DFT results

- non-crystalline SiCN hydrogenated to 21 at.% H (cell formula Si₄₆N₃₂C₂₆H₂₈), one HCl molecule, at one cell's bottleneck, in a ring of 10 Si, 6 C and 4 N atoms, centred 1.77 Å from the nearest atom of the undisturbed glass, closest contact H to H 1.42 Å: r²SCAN on r²SCAN+rVV10 geometries (remark: not checked against measurements; the glass is a bond-switching model; for the intact gas, which may also react with the glass; counted from a lower form of the glass) Ea for diffusion (highest transition state on the easiest route through the glass vs. the most stable site) 1.48 eV